Calculated properties

ordered Ga0.4Al0.6As (space group Cm, monoclinic), point defect Pb(Ga) (site 2 of 2), 1 out of 6 | BLYP (remark: doubtful) | total spin magnetic moment of the cell 0.217 μB | largest atomic spin magnetic moment 0.034 μB
α-LiNOSi, point defect Cd(Li), 1 out of 8 | LDA (remark: doubtful) | total spin magnetic moment of the cell 0.003 μB | largest atomic spin magnetic moment 0.001 μB
WMoS4 (space group R3m), neutral W vacancy, 24-atom cell | HSE06 (remark: doubtful) | total spin magnetic moment of the cell 0.000 μB
Al2Se3 (space group Cc, monoclinic), point defect Sb(Se) (site 1 of 3), doped with 16.7% antimony | r2SCAN+rVV10 (remark: doubtful) | total spin magnetic moment of the cell 1 μB
Al6AsP2Sb3 (space group Pmm2, orthorhombic), point defect Ru(Al) (site 5 of 6), 1 out of 24 | r2SCAN (remark: doubtful) | total spin magnetic moment of the cell 1 μB
ordered Ga1.5Al0.5S3 (space group R3, rhombohedral), point defect Pb(Ga) (site 2 of 3), 1 out of 9 | LDA (remark: doubtful) | total spin magnetic moment of the cell 0.250 μB | largest atomic spin magnetic moment 0.029 μB
F3Y (space group Pm-3m, cubic), point defect Hf(Y), 1 out of 8 | vdW-DF2 (remark: doubtful: the moment doesn't fit the electron count, so bands are partly filled on this k-mesh) | total spin magnetic moment of the cell 0.753 μB | largest atomic spin magnetic moment 0.413 μB
Ge3N4 (space group I-43d, cubic), point defect Ga(Ge), 1 out of 12 | revPBE | total spin magnetic moment of the cell 1 μB | largest atomic spin magnetic moment 0.036 μB
ordered Ga0.5Al0.5Sb (space group P3m1, trigonal), neutral point defect Sb(Ga) (site 3 of 3), supercell of 36 atoms | HSE06 (remark: doubtful) | total spin magnetic moment of the cell 0.000 μB
beta-GaS (space group P63/mmc, hexagonal), neutral point defect Va(Ga), biaxially strained by +1% in the (0001) plane, cell of 32 atoms | vdW-DF2 (remark: doubtful: the moment doesn't fit the electron count, so bands are partly filled on this k-mesh) | total spin magnetic moment of the cell 0.595 μB | largest atomic spin magnetic moment 0.096 μB
B2NP (space group Cm, monoclinic), neutral point defect Va(P) (site 2 of 3), supercell of 36 atoms | r2SCAN | total spin magnetic moment of the cell 1 μB | largest atomic spin magnetic moment 0.328 μB
ordered Mg0.5Zn0.5O (space group R-3m, rhombohedral), neutral point defect Va(Zn), supercell of 28 atoms | mBJ | total spin magnetic moment of the cell 2 μB | largest atomic spin magnetic moment 0.237 μB
ordered AgIn0.5Ga0.5O2 (space group P-6m2, hexagonal), point defect N(O) (site 2 of 4), doped with 12.5% nitrogen | PBE+D3(BJ) | total spin magnetic moment of the cell 0.986 μB | largest atomic spin magnetic moment 0.732 μB
Al2GaO6Sc (space group Cm, monoclinic), neutral point defect Va(Al) (site 2 of 2), supercell of 30 atoms | r2SCAN | total spin magnetic moment of the cell 3 μB | largest atomic spin magnetic moment 0.717 μB
AlGa2N3 (space group P3m1, trigonal), point defect C(N) (next to 3 Al and 1 Ga), 1 out of 12 | PBE (remark: doubtful: the moment doesn't fit the electron count, so bands are partly filled on this k-mesh) | total spin magnetic moment of the cell 0.506 μB | largest atomic spin magnetic moment 0.147 μB
Ge2N4Si (space group Cc, monoclinic), neutral point defect Va(Si), supercell of 28 atoms | PBEsol | total spin magnetic moment of the cell 4.001 μB | largest atomic spin magnetic moment 0.476 μB